r2SCAN+rVV10 predicts that HNCO adsorbed on hydroxylated α-cristobalite SiO2(101) with 4.9 single Si–OH groups per nm² (molecular adsorbate, areal density 0.61 nm⁻²) (remark: at best metastable, as a reacted form is lower in r2SCAN+rVV10) has a N-H(ads)···O hydrogen bond length (shortest, H···O) of 1.81 Å, a largest Δr(N–H) upon adsorption of 0.018 Å, a largest Δr(C–N) upon adsorption of -0.017 Å and a largest Δr(C–O) upon adsorption of 0.015 Å.